compound	space group	case	functional	remark	low-temperature effective formation energy at exact stoichiometry [eV]
NiSi	Pnma	added Si atom, having taken the site of one Ni, which it pushed off	PBEsol + dilute-defect thermodynamics	not checked against measurements	3.03
CuAl	C2/m	one excess Al atom, having taken the site of one Cu, which it pushed off, cell with β = 125°	PBEsol + dilute-defect thermodynamics	not checked against measurements	0.95